aminated monoclinic HfO2(001) with surface densities of 3.8 bridging NH2/nm² and 3.8 bridging OH/nm², band of the twist of NH2 bonded to two Hf (mixed with the wag of NH2 bonded to two Hf; 3 modes per cell) at the reacting site before the step N-H* + HfCl4 → N-HfCl3* + HCl, 1.1 nm² per periodic cell | r²SCAN+rVV10 (remark: such values missed their lab check in r2SCAN+rVV10) | intensity-weighted mean harmonic frequency 688 1/cm
amorphous In-Ga-Zn oxide (In:Ga:Zn = 2:1:1), Zn atom (bonded to 4 O; 3.44 Å from the defect) at an O vacancy with one H 3.1 Å away (charge -1; as H on metal; the missing O was bonded to 1 Ga and 2 Zn; the metals nearest to the vacant site are Zn at 1.6 Å, Ga at 1.6 Å, Zn at 2.2 Å, Zn at 2.6 Å and In at 3.3 Å) | LAK on r²SCAN geometries (remark: such values missed their lab check; a learned potential made the glass; the structure isn't a minimum in HSE06; it may ionize in a larger cell; metals trap two of the electrons, and in HSE06 such forms are almost never as stable as charge +1) | zinc-67 quadrupolar coupling C_Q -10.5 MHz
HF-induced splitting of WO2(OH)-OWO2OH (WO3 model cluster) at its W–O bond under aqueous conditions, 3 additional explicit water molecules, 1 M etchant, pathway in which the metal first binds the incoming group | ωB97M-V/C-PCM//B3LYP-D4 (remark: this method missed its lab check; the change with temperature is unreliable; the metal has fewer neighbors than in many solids, so may react far more easily than its film; the metal may hold too few waters; ωB97M-V's barriers on metals are below measured ones; forms with a further bridge, which can be much lower, were left out) | log10 of the Eyring rate constant per bond (s⁻¹) at 80 °C and 1 M etchant 1.9
bare Ta(110), ordered monolayer of the sulfonic acid C6H6O3S (R-SO3H → RSO3* + ½ H2, R = phenyl), 4.35 molecules per nm², 2 per cell | BEEF-vdW on rev-vdW-DF2 geometries (remark: not checked against measurements) | per-molecule reaction energy ΔE_r (from the uncoated surface and gaseous reactant, ΔE_r < 0 favorable) -2.51 eV | surface work function prior to functionalisation 5.00 eV